Calculated properties

PBEsol+DMFT at 600 K with a fixed double counting, paramagnetic gives ZrTiVMn3 (P4mm) a gap in the paramagnetic DMFT spectral function of 0.0 eV, a ratio of the DMFT effective mass to the band mass of 2.48, a DMFT-calculated electronic heat capacity coefficient per f.u. of 47.0 mJ/(mol K²), a largest unscreened (instantaneous) local moment along one axis within DMFT of 2.80 μB and a maximum persistent local moment μ_loc (one Cartesian component, paramagnetic DMFT) of 2.10 μB. PBEsol+DMFT at 600 K with a fixed double counting, paramagnetic predicts that Mn2NbSi (Fm-3m) (double counting: fixed, bands: pbesol, kelvin: 600) has a gap in the paramagnetic DMFT spectral function of 0.0 eV, a ratio of the DMFT effective mass to the band mass of 1.50, a DMFT-calculated electronic heat capacity coefficient per f.u. of 17.6 mJ/(mol K²), a maximum persistent local moment μ_loc (one Cartesian component, paramagnetic DMFT) of 0.50 μB and a largest unscreened (instantaneous) local moment along one axis within DMFT of 1.91 μB. r2SCAN+DMFT at 600 K with a fixed double counting, paramagnetic predicts that Ni3SnN (Pm-3m) (double counting: fixed, bands: r2scan, kelvin: 600) has a gap in the paramagnetic DMFT spectral function of 0.0 eV, a ratio of the DMFT effective mass to the band mass of 1.29, a DMFT-calculated electronic heat capacity coefficient per f.u. of 11.4 mJ/(mol K²), a maximum persistent local moment μ_loc (one Cartesian component, paramagnetic DMFT) of 0.07 μB and a largest unscreened (instantaneous) local moment along one axis within DMFT of 1.01 μB. r2SCAN+DMFT at 600 K with a fixed double counting, paramagnetic gives Fe5CoSn2 (Amm2) (double counting: fixed, bands: r2scan, kelvin: 600) a gap in the paramagnetic DMFT spectral function of 0.0 eV, a maximum persistent local moment μ_loc (one Cartesian component, paramagnetic DMFT) of 1.90 μB and a largest unscreened (instantaneous) local moment along one axis within DMFT of 2.39 μB. PBEsol+DMFT at 600 K with a fixed double counting, paramagnetic predicts that Cu3Co2Se4 (P-42m) (double counting: fixed, bands: pbesol, kelvin: 600) has a gap in the paramagnetic DMFT spectral function of 0.0 eV, a ratio of the DMFT effective mass to the band mass of 2.62, a DMFT-calculated electronic heat capacity coefficient per f.u. of 61.4 mJ/(mol K²), a maximum persistent local moment μ_loc (one Cartesian component, paramagnetic DMFT) of 1.35 μB and a largest unscreened (instantaneous) local moment along one axis within DMFT of 1.86 μB. PBEsol+DMFT at 600 K with a fixed double counting, paramagnetic predicts that LaCoNi4 (Cmmm) (double counting: fixed, bands: pbesol, kelvin: 600) has a gap in the paramagnetic DMFT spectral function of 0.0 eV, a ratio of the DMFT effective mass to the band mass of 2.04, a DMFT-calculated electronic heat capacity coefficient per f.u. of 57.1 mJ/(mol K²), a maximum persistent local moment μ_loc (one Cartesian component, paramagnetic DMFT) of 0.96 μB and a largest unscreened (instantaneous) local moment along one axis within DMFT of 1.63 μB. PBEsol+DMFT at 600 K with a fixed double counting, paramagnetic predicts that LuScV2Ge2 (I4mm) (double counting: fixed, bands: pbesol, kelvin: 600) has a gap in the paramagnetic DMFT spectral function of 0.0 eV, a ratio of the DMFT effective mass to the band mass of 1.55, a DMFT-calculated electronic heat capacity coefficient per f.u. of 31.2 mJ/(mol K²), a maximum persistent local moment μ_loc (one Cartesian component, paramagnetic DMFT) of 0.90 μB and a largest unscreened (instantaneous) local moment along one axis within DMFT of 2.11 μB. PBEsol+DMFT at 600 K with a fixed double counting, paramagnetic predicts that Mg3TiPd4SbTe3 (P-43m) (double counting: fixed, bands: pbesol, kelvin: 600) has a gap in the paramagnetic DMFT spectral function of 0.0 eV, a ratio of the DMFT effective mass to the band mass of 1.70, a DMFT-calculated electronic heat capacity coefficient per f.u. of 21.5 mJ/(mol K²), a maximum persistent local moment μ_loc (one Cartesian component, paramagnetic DMFT) of 1.00 μB and a largest unscreened (instantaneous) local moment along one axis within DMFT of 1.78 μB. PBEsol+DMFT at 600 K with a fixed double counting, paramagnetic gives ScCoPdSn (P4/nmm) (double counting: fixed, bands: pbesol, kelvin: 600) a gap in the paramagnetic DMFT spectral function of 0.0 eV, a ratio of the DMFT effective mass to the band mass of 2.19, a DMFT-calculated electronic heat capacity coefficient per f.u. of 20.2 mJ/(mol K²), a maximum persistent local moment μ_loc (one Cartesian component, paramagnetic DMFT) of 0.73 μB and a largest unscreened (instantaneous) local moment along one axis within DMFT of 1.50 μB. r2SCAN+DMFT at 600 K with a fixed double counting, paramagnetic predicts that BaTi2Sb2 (I4/mmm) (double counting: fixed, bands: r2scan, kelvin: 600) has a gap in the paramagnetic DMFT spectral function of 0.0 eV, a ratio of the DMFT effective mass to the band mass of 1.46, a DMFT-calculated electronic heat capacity coefficient per f.u. of 23.0 mJ/(mol K²), a maximum persistent local moment μ_loc (one Cartesian component, paramagnetic DMFT) of 0.51 μB and a largest unscreened (instantaneous) local moment along one axis within DMFT of 1.68 μB. r2SCAN+DMFT at 600 K with J = 0.78 eV and a fixed double counting, paramagnetic gives Co3Se4 (C2/m) (j: 0.78, double counting: fixed, bands: r2scan, kelvin: 600) a gap in the paramagnetic DMFT spectral function of 0.0 eV, a maximum persistent local moment μ_loc (one Cartesian component, paramagnetic DMFT) of 0.77 μB and a largest unscreened (instantaneous) local moment along one axis within DMFT of 1.49 μB. PBEsol+DMFT at 600 K with a fixed double counting, paramagnetic predicts that Ti3Si (P42/n) (double counting: fixed, bands: pbesol, kelvin: 600) has a gap in the paramagnetic DMFT spectral function of 0.0 eV, a ratio of the DMFT effective mass to the band mass of 1.22, a DMFT-calculated electronic heat capacity coefficient per f.u. of 12.8 mJ/(mol K²), a maximum persistent local moment μ_loc (one Cartesian component, paramagnetic DMFT) of 0.23 μB and a largest unscreened (instantaneous) local moment along one axis within DMFT of 1.67 μB. PBEsol+DMFT at 600 K with a fixed double counting, paramagnetic predicts that MgCo (Fd-3m) (double counting: fixed, kelvin: 600) has a gap in the paramagnetic DMFT spectral function of 0.0 eV, a ratio of the DMFT effective mass to the band mass of 1.60, a DMFT-calculated electronic heat capacity coefficient per f.u. of 6.5 mJ/(mol K²), a maximum persistent local moment μ_loc (one Cartesian component, paramagnetic DMFT) of 0.50 μB and a largest unscreened (instantaneous) local moment along one axis within DMFT of 1.48 μB. r2SCAN+DMFT at 600 K with a fixed double counting, paramagnetic predicts that ZrCoRh2 (P4/mmm) (double counting: fixed, bands: r2scan, kelvin: 600) has a gap in the paramagnetic DMFT spectral function of 0.0 eV, a ratio of the DMFT effective mass to the band mass of 1.38, a maximum persistent local moment μ_loc (one Cartesian component, paramagnetic DMFT) of 0.43 μB and a largest unscreened (instantaneous) local moment along one axis within DMFT of 1.51 μB. r2SCAN+DMFT at 600 K with a fixed double counting, paramagnetic predicts that BaCuTiTe3 (Cmcm) (double counting: fixed, bands: r2scan, kelvin: 600) has a gap in the paramagnetic DMFT spectral function of 0.0 eV, a maximum persistent local moment μ_loc (one Cartesian component, paramagnetic DMFT) of 1.03 μB and a largest unscreened (instantaneous) local moment along one axis within DMFT of 1.62 μB. PBEsol+DMFT at 600 K with a fixed double counting, paramagnetic gives Mn4Hg (I4/m) (double counting: fixed, bands: pbesol, kelvin: 600) a gap in the paramagnetic DMFT spectral function of 0.0 eV, a maximum persistent local moment μ_loc (one Cartesian component, paramagnetic DMFT) of 3.57 μB and a largest unscreened (instantaneous) local moment along one axis within DMFT of 3.71 μB. r2SCAN+DMFT at 600 K with a fixed double counting, paramagnetic gives Co2NiGa2 (I4/mmm) (double counting: fixed, bands: r2scan, kelvin: 600) a gap in the paramagnetic DMFT spectral function of 0.0 eV, a maximum persistent local moment μ_loc (one Cartesian component, paramagnetic DMFT) of 0.69 μB and a largest unscreened (instantaneous) local moment along one axis within DMFT of 1.52 μB. PBEsol+DMFT at 600 K with a fixed double counting, paramagnetic predicts that LiMn2O3 (P-1) (double counting: fixed, bands: pbesol, kelvin: 600) has a gap in the paramagnetic DMFT spectral function of 0.9 eV, a maximum persistent local moment μ_loc (one Cartesian component, paramagnetic DMFT) of 4.70 μB and a largest unscreened (instantaneous) local moment along one axis within DMFT of 4.73 μB. r2SCAN+DMFT at 600 K with a fixed double counting, paramagnetic predicts that Ti5Fe2GeC5 (P4/mmm) (double counting: fixed, bands: r2scan, kelvin: 600) has a gap in the paramagnetic DMFT spectral function of 0.0 eV, a maximum persistent local moment μ_loc (one Cartesian component, paramagnetic DMFT) of 0.84 μB and a largest unscreened (instantaneous) local moment along one axis within DMFT of 1.90 μB. PBEsol+DMFT at 600 K with a fixed double counting, paramagnetic predicts that L21 Mn2TiAl (double counting: fixed, bands: pbesol, kelvin: 600) has a gap in the paramagnetic DMFT spectral function of 0.0 eV, a ratio of the DMFT effective mass to the band mass of 3.52, a DMFT-calculated electronic heat capacity coefficient per f.u. of 61.9 mJ/(mol K²), a maximum persistent local moment μ_loc (one Cartesian component, paramagnetic DMFT) of 1.81 μB and a largest unscreened (instantaneous) local moment along one axis within DMFT of 2.60 μB. r2SCAN+DMFT at 600 K with a fixed double counting, paramagnetic predicts that Li2Mn2GaTe5 (P1) (double counting: fixed, kelvin: 600) has a gap in the paramagnetic DMFT spectral function of 0.0 eV, a maximum persistent local moment μ_loc (one Cartesian component, paramagnetic DMFT) of 4.31 μB and a largest unscreened (instantaneous) local moment along one axis within DMFT of 4.38 μB. r2SCAN+DMFT at 600 K with a fixed double counting, paramagnetic gives Fe7B3 (P63mc) (double counting: fixed, bands: r2scan, kelvin: 600) a gap in the paramagnetic DMFT spectral function of 0.0 eV. PBEsol+DMFT at 600 K, paramagnetic predicts that BaVO3 (P63/mmc) (double counting: following, bands: pbesol, kelvin: 600) has a gap in the paramagnetic DMFT spectral function of 0.0 eV, a ratio of the DMFT effective mass to the band mass of 1.86, a DMFT-calculated electronic heat capacity coefficient per f.u. of 13.3 mJ/(mol K²), a maximum persistent local moment μ_loc (one Cartesian component, paramagnetic DMFT) of 0.57 μB and a largest unscreened (instantaneous) local moment along one axis within DMFT of 1.59 μB. PBEsol+DMFT at 600 K with a fixed double counting, paramagnetic gives TaNbC2 (R-3m) a gap in the paramagnetic DMFT spectral function of 0.0 eV, a ratio of the DMFT effective mass to the band mass of 1.04, a DMFT-calculated electronic heat capacity coefficient per f.u. of 3.3 mJ/(mol K²), a largest unscreened (instantaneous) local moment along one axis within DMFT of 1.66 μB and a maximum persistent local moment μ_loc (one Cartesian component, paramagnetic DMFT) of 0.07 μB.